Simulation summary

Compound, Symmetry, Case, Functional, Remark, Result
out-diffusion of phosphorus at the stepped (211) surface of iridium, -, "1.4 × 10¹⁴ P atoms/cm², migration from the most favorable site 2.15–4.3 Å deep to the most favorable one no deeper than 2.15 Å", r2SCAN+rVV10 on rescaled rev-vdW-DF2 geometries, "not checked against measurements; metastable, as a structure with a displaced host atom lies over 1 eV lower; the saddle leads to a state with a displaced host atom; not the effective barrier, as the route passes a lower minimum that would trap the atom", energy of the saddle point relative to the starting site (without zero-point energy) 0.08 eV
gaseous MoCl5(NHMe), -, name: pentachloro(methylamido)molybdenum, G0W0@ωB97X-D3(BJ)//ωB97X-D3(BJ), not checked against measurements, "binding energy of occupied level 19 (counted from the highest, with levels of like energy grouped) 25.1 eV; binding energy of occupied level 20 (counted from the highest, with levels of like energy grouped) 28.6 eV"
O3 over a complete fcc-hollow H adlayer on Co(0001), -, "not dissociated, surface concentration 1.19E14 cm-2", r2SCAN+rVV10, "at best metastable, as a reacted form is lower in r2SCAN+rVV10", net Bader charge on the adsorbate -0.80 e; work function change on adsorption 0.45 eV; magnitude of the adsorbate's Hirshfeld spin moment 0.55 μB
protonolysis reaction In(OH)2F(g) + H2O(g) → In(OH)3(g) + HF(g), -, -, ωB97M-V//ωB97X-D3(BJ), -, reaction enthalpy at 298 K 30.9 kJ/mol; Gibbs energy of reaction at 100 °C and 1 bar 35.2 kJ/mol; Gibbs energy of reaction at 200 °C and 1 bar 36.1 kJ/mol; Gibbs energy of reaction at 300 °C and 1 bar 36.9 kJ/mol; Gibbs energy of reaction at 400 °C and 1 bar 37.6 kJ/mol
monoclinic ZrO2, P21/c, "carbon–yttrium defect pair (C_{O}–Y_{Zr}), charge +3, at a 3-fold site of O, C1 symmetry, local vibrational mode: the 3rd highest of 3", HSE06 at r2SCAN's lattice, "its lab check passed, but had no case like this", harmonic wavenumber 869 cm-1
solid Ru(C7H9O2)3 (C7H9O2 has SMILES CC(=O)C1=C([O-])CCC1), -, "molecular crystal, space group P21/c, 4 formula units per primitive cell, hypothetical packing copied from the Al analogue", r2SCAN+rVV10//rev-vdW-DF2, the same calculation in rev-vdW-DF2 missed its lab check on differences between like compounds, static sublimation energy (no vibrations) 198.5 kJ/mol; sublimation enthalpy at 298 K (estimated as the static energy minus 2RT) 193.5 kJ/mol
gaseous WF5(NiPr2)⁺, -, "doublet, cation of: (diisopropylamido)pentafluorotungsten", ωB97X-D3(BJ), the ion is at best metastable, largest F-W-N angle 176 degrees
Al, Fm-3m, "solute Ag on the (111) surface, unreconstructed, with the B step (close-packed, with a triangular microfacet), on the vicinal (332) surface with terraces 13.1 Å wide, one Ag per 8.5 Å of step, with Ag in place of a top-layer Al atom in the terrace's middle", GGA-PBEsol, converged only to about 0.04 eV, change in the work function from the clean surface's 0.01 eV
reaction Hhfac* → hfac* + H* on Al/Cu-terminated θ-CuAl2(101), -, "Hhfac: hexafluoroacetylacetone (enol), hfac: hexafluoroacetylacetonate", r2SCAN+rVV10//rev-vdW-DF2, not checked against measurements; the surface itself rearranges, reaction energy (each species adsorbed separately) -0.60 eV
the gas-phase dissociation Cr(CO)4(NMe3) → Cr(CO)3(NMe3) + CO, -, -, r2SCAN-D4//ωB97X-D3(BJ), not checked against measurements, bond dissociation energy at 0 K 1.64 eV
"V_Ga close to the coherent Al0.25Ga0.75N/GaN(0001) heterointerface, Al0.25Ga0.75N strained to GaN", -, "4.2 Å inside GaN from its N-polar (000-1) interface with Al0.25Ga0.75N (interface 2), bonded to 4 N", HSE06, one site in one model; this method missed its lab check, vertical level above valence band of GaN (charge -1 to -2) 2.42 eV; relaxation energy after the vertical transition (charge -1 to -2) 0.60 eV; vertical level above valence band of GaN (charge -2 to -1) 1.28 eV; relaxation energy after the vertical transition (charge -2 to -1) 0.54 eV; mass-weighted displacement ΔQ between the charge states (-1/-2) 1.8 amu^½ Å
"RuSi thermal ALD (Ru3(CO)12/purge/SiH3Cl/purge) on RuSi(110) (CsCl-type, Ru/Si-terminated)", -, "doses: 10 Pa for 2 s then 100 Pa for 10 s, with 5 s purges", a mean-field microkinetic model on rev-vdW-DF2 (worse than guessing on published processes), "this model missed its lab check; growth from the precursor alone may be false; the model has no sink for the precursor's carbon, so any that stays limits growth; saturation is unsure, as dense layers rebuild the surface; unlimited, CVD-like growth from an endless supply of gas, off the film's composition", net Ru growth per cycle (100 °C) 0.72 atoms/nm²; net Si growth per cycle (100 °C) 0.00 atoms/nm²
amorphous In-Ga-Zn oxide (In:Ga:Zn = 1:2:1), -, "O atom (bonded to 3 Ga; 3.62 Å from the defect) at an O vacancy holding one H (charge +1; as H on metal; the missing O was bonded to 1 In, 1 Ga and 1 Zn; nearest metals Ga at 1.8 Å, Zn at 2.3 Å, In at 2.6 Å, Ga at 3.2 Å and Zn at 3.3 Å)", r²SCAN, "not checked against measurements; a learned potential made the glass; without the cell's charged background, about 0.2 eV higher per unit of positive charge; with the core hole its sign may differ", initial-state O 1s binding-energy shift (relative to its element's mean in the defect-free film) 0.43 eV; initial-state O 1s binding-energy shift (relative to the same atom without the defect) -0.05 eV
a-Ga-Zn-O (cation ratio Ga:Zn = 1:1), -, "Ga atom (neighbours O at 1.83, 1.83, 1.84 and 1.85 Å; nearest metal Ga at 3.02 Å), undefected host, quenched structure no. 5", r²SCAN, not checked against measurements; a learned potential made the glass, initial-state Ga 1s binding-energy shift (relative to its element's mean in the defect-free film) -0.26 eV
CuZn, Pm-3m, "in shear on (110) along [1-11], other stresses relaxed", GGA-PBEsol, "the same calculation in r2SCAN missed its lab check; so low a stress is rough, and there may be a later peak", ideal shear strength (first peak of the true stress) 0.48 GPa
amorphous phase of In-Ga-Zn-O with 3:1:1 cation stoichiometry, -, "In atom (bonded to 6 O; 3.45 Å from the defect) at interstitial H (charge -1; as a hydroxyl; nearest metals Ga at 2.5 Å, In at 2.7 Å, Ga at 2.7 Å, In at 2.9 Å and Ga at 3.1 Å)", HSE06 on r2SCAN geometries, "such values missed their lab check, which had only other elements; a learned potential made the glass; it may ionize in a larger cell; metals trap two of the electrons, and in HSE06 such forms are almost never as stable as charge +1; includes a lasting rearrangement of the glass; the sign means little, as η is near 1", quadrupole coupling C_Q of ¹¹⁵In 236 MHz
amorphous phase of In-Ga-Zn-O with 5:1:6 cation stoichiometry, -, "O atom (bonded to 1 In, 1 Ga and 2 Zn; 2.79 Å from the defect) at an O vacancy with one H 2.6 Å away (charge -1; as H on metal; the missing O was bonded to 2 In and 2 Zn; the metals nearest to the vacant site are In at 1.6 Å, In at 1.9 Å, Zn at 2.6 Å, Zn at 2.7 Å and Zn at 2.9 Å)", HSE06 on r2SCAN geometries, "such values missed their lab check; a learned potential made the glass; it may ionize in a larger cell; metals trap two of the electrons, and in HSE06 such forms are almost never as stable as charge +1", quadrupole coupling C_Q of ¹⁷O -1.94 MHz
TaN, P-62m, Si_{i} migration, optB86b-vdW on r2SCAN geometries, not checked against measurements, "energy of the true interstitial above the lowest form, where it takes a host atom's site 2.26 eV"
m-HfO2, -, "nitrogen–titanium defect pair (N_{O}–Ti_{Hf}), charge 0, spin 1/2, on the O site with 3 Hf at a mean 2.08 Å, about C1 symmetry, nucleus: Ti with 6 O at 1.87 to 2.29 Å and 1 N at 1.95 Å, part of the defect, 1.95 Å from the atom with the most spin", PBEsol on HSE06 geometries, not checked against measurements; this charge is never the stable one, quadrupole coupling eQVzz/h of ⁴⁷Ti -29.6 MHz
hydroxylated (111) face of MgO with fluorine in place of 6.6 of the original 13.1 bridge-bonded OH groups per square nanometer, -, "removal of one surface atom as MgF2(g), 0.92 nm² surface cell", RPBE//r2SCAN+rVV10, not checked against measurements; an upper bound, "removal energy (at the easiest site found, with any ligands taken from the surface) 5.12 eV"
Ni2Al3, P-3m1, "vacancy-assisted chromium migration, Ni sublattice, paired with V_Ni, rich limits at the elemental references or the onset of spontaneous vacancy formation, other compounds not considered", optB86b-vdW on r2SCAN geometries, the same calculation in r2SCAN missed its lab check; an upper bound; diffusion in real samples may be far faster, activation energy of diffusion with equilibrium vacancies (Ni-rich) 3.97 eV; activation energy of diffusion with equilibrium vacancies (Al-rich) 2.43 eV
beta-Ga2O3, C2/m, "magnesium–sulfur defect pair (Mg_{Ga}–S_{O}), charge +1, on the Ga site with 6 O at 1.94 to 2.07 Å and the O site with 3 Ga at 1.84 to 1.94 Å, atom: Mg with 5 O at 1.97 to 2.11 Å and 1 S at 2.68 Å, part of the defect", HSE06 ΔSCF on r2SCAN geometries, "such values missed their lab check, which had only other elements; the frozen core may make Mg's shifts 10 to 20% too large", core-level Mg 2p binding-energy shift (relative to Mg on Ga's site at charge -1) 1.04 eV
4H-SiC, P63mc, "Ge on Si's site next to S on C's site, on the hexagonal site of C and the hexagonal site of Si, net spin 0 μB at charge +2 and 1 μB at charge +1", HSE06, the pair isn't bound at some charges, transition level above valence band (+2/+1) 2.60 eV; transition level below conduction band (+2/+1) 0.54 eV
w-Zn0.67Mg0.33O with 8.33% Sc and 4.17% compensating vacancies on the cation sublattice, -, "cell and ions relaxed to zero stress, one Zn26Mg16Sc4O48 SQS cell, single ferroelectric domain", HSE06, "the same calculation in r2SCAN+rVV10 missed its lab check; uncertain, as one strain is very soft; functionals disagree widely", piezoelectric constant d33 30.8 pm/V